| Compound | Space group | Theory | Volume per atom [Å³ per atom] |
|---|---|---|---|
| SnCo₂Ti₂ | R3̄m | r²SCAN | 14.5 |
| MnHCl₄ | C2/c | r2SCAN+U+rVV10 | 24.0 |
| Al₂Au₁₀La | Fmmm | r²SCAN | 18.9 |
| AgPt₄Sr₂Sb₃ | P4̄m2 | r²SCAN | 22.8 |